First-principles data

At the r2SCAN level, NbSi in Cmcm shows a degree of elongation of the equilibrium particle shape of 1.22, an equilibrium crystal shape (ECS) flatness of 1.06, a surface area fraction of the dominant form on the equilibrium crystal shape of 81 %, a weighted surface energy of the Wulff shape of 1.462 J m⁻², an energy of formation of a 5 nm nanocrystal of -0.414 eV/atom and a sphericity of the Wulff shape of 0.86.
According to HSE06 (on a learned potential's structures, which DFT didn't relax again where its forces were small, with any size correction from that potential's own relaxations, and in HSE06's lattice), Bi$_{2}$Na$_{4}$O$_{5}$ in P$\bar{1}$ (remark: here with no correction for the supercell's size) has a copper interstitial migration energy along the most favorable pathway (HSE06) of 0.768 eV.
According to HSE06, FeNi$_{36}$O$_{40}$Zn$_{3}$ in P$\bar{1}$ has a volume per atom of 9.2 Å³/atom.
According to RPBE, the (010) Fe$_{6}$Ga$_{6}$Ho surface in Immm has an energy of adsorption of COOH (GGA-RPBE) of -0.61 eV, an energy of adsorption of HCOO (GGA-RPBE) of -2.38 eV and a COOH adsorption energy minus HCOO adsorption energy using the RPBE functional of 1.770 eV.
According to r2SCAN, D019 GaTi$_{3}$ in P6$_{3}$/mmc has a formation energy from the elements of -0.35 eV/atom.
At the PBEsol level, the (111) surface of LiPdAl2 in Fm-3m shows an E$_{surf}$ of 1.31 J m⁻².
At the r²SCAN+rVV10 level, Hg$_{12}$Mg in Im$\bar{3}$ shows a ρ$_{calc}$ of 13.05 g/cm^3, an atomisation energy per atom of 0.85 eV/atom and a total density of states (TDOS) at E$_{F}$ of 0.33 per eV per atom.
According to HSE06, BiScSe$_{3}$ in P2$_{1}$/m has a calculated direct gap E$_{g}$^dir of 1.76 eV, a calculated band gap with SOC of 0.94 eV, a ρ$_{calc}$ of 5.67 g/cm^3 and an energy above the convex hull of competing phases of 20 meV/atom.